BaAlGaO4 (P1) was studied in DFT-r2SCAN, where its G_Hill equals 38.67 GPa, its E_Hill equals 100.4 GPa, its largest normal-mode wavenumber at the simulation cell's Brillouin-zone center equals 885.4 cm⁻¹, its isotropic Poisson ratio (VRH) equals 0.298, its longitudinal wave velocity of the polycrystalline aggregate equals 5.412 km/s and its speed of sound (shear waves, polycrystal) equals 2.903 km/s.
Within DFT-PBEsol, Au3RbTe2 (P-3m1, No. 164) is found to have a lowest zone-centre optic mode frequency (negative when imaginary) of 18.16 cm⁻¹, a ⟨ε_∞⟩ of 8.166 and an isotropically averaged refractive index n(λ → ∞) of 2.858.
AuZn (R-3m, No. 166) (2 + 2 superlattice) was studied in DFT-PBEsol, where its out-of-plane (c-axis) ρλ product equals 12.44 10⁻¹⁶ Ω m².
Within DFT-PBEsol, Zr2InN (P63/mmc) (+1.5% uniaxial strain along [0001]) (remark: without LO-TO splitting) is found to have a highest optical phonon frequency at Γ of 527 cm⁻¹.
Al4As2NSb (I-42m, No. 121) (at 0.5 GPa) was studied in r²SCAN0, where its computed band gap E_g equals 2.2 eV.
Within DFT-PBEsol, N2OScTa (Ima2, No. 46) is found to have a D_calc of 7.797 g/cm^3, an average nearest-neighbor distance ⟨d_NN⟩ of 2.051 Å, an a-axis length of 7.705 Å, a b lattice parameter of 5.361 Å, a lattice constant c of 5.566 Å and an average distance from the Sc site to its 5 nearest neighbors of 2.183 Å.
Mg2RhAu4 (I4/mmm) was studied in r²SCAN+rVV10, where its cell volume per atom equals 18 Å3/atom.
Al4As4CdTe (R3m, No. 160) was studied in mBEEF, where its cell volume per atom equals 25 Å3/atom.